Calculated properties

Crystal & Case & Theory & Remark & Result \\
\hline
a-HfSiO$_4$ & reaction Hf-O + CH3OH → Hf-OCH3 + H-O of one molecule with one Hf-O bond, at one 1.98 Å bond picked for a low transition state, with the attacked Hf bonded to 6 O, and the leaving O to 1 Si and 1 Hf at an angle of 142° to the bond, with the molecule beside it, before it reacts & r2SCAN+rVV10 & a learned potential made the glass; other bonds change too & distance from the attacked Hf to the leaving O 2.03 Å; distance from the attacked Hf to the molecule's O 2.30 Å; distance from the molecule's O to the transferred H 0.99 Å; distance from the leaving O to the transferred H 2.28 Å \\
amorphous HfAl2O5 & reaction Hf-O + H2 → Hf-H + H-O of one molecule with one Hf-O bond, at one 2.07 Å bond picked for a low product, with the attacked Hf bonded to 7 O, and the leaving O to 2 Al and 1 Hf at angles of 103° and 104° to the bond, in the product & r2SCAN+rVV10 & a learned potential made the glass; other bonds change too; the attacked bond doesn't fully break & distance from the attacked Hf to the leaving O 2.08 Å; distance from the attacked Hf to the molecule's attacking H 1.89 Å; distance from the molecule's attacking H to the transferred H 2.51 Å; distance from the leaving O to the transferred H 0.99 Å \\